Task: estimate the r²SCAN result for Cl6 Cs2 Os1 (110) [Fm3̄m] (10.8 Å film) (remark: doubtful: the gap is so narrow that the bands may be crossed or inverted).
Answer: calculated E_gap 0.13 eV

Q: What does HSE12 give for Bi2 O2 Se3 Sr2 [C2/m]?
A: The calculated E_gap is 1.87 eV.